Simulation summary

GaInAu₃Sb (No. 11), (001) facet, 8.1 Å film / rev-vdW-DF2 / work function 4.44 eV